Simulation summary

low-density amorphous InGaZnO₄ (4.75 g/cm³), In atom (neighbours O at 2.05, 2.13 and 2.16 Å; nearest metal Zn at 3.02 Å; 2.11 Å from the defect) with the most spin in its sphere at an O vacancy (charge +1; the missing O was bonded to 2 In and 1 Zn; nearest metals In at 2.1 Å, Zn at 2.4 Å, Zn at 2.8 Å, Zn at 3.7 Å and Ga at 4.0 Å)
functional: HSE06 on r2SCAN geometries
remark: a learned potential made the glass; this form is never the stable one in HSE06
net s spin on the atom (in its PAW sphere): 0.251 electrons
net p spin on the atom (in its PAW sphere): 0.095 electrons
net d spin on the atom (in its PAW sphere): -0.001 electrons